r²SCAN run on Ti7SnO in P3m1 finished: weight gain in the first step of aluminum uptake = 2.6 %
r2SCAN+rVV10 run on P63/mmc MoS2(0001) on R-3c LaAlO3(0001) finished: work of separation (WoS) = 0.381 J m-2, smallest cross-interface atomic separation = 2.99 angstrom, interfacial dipole shift = 0.0764 eV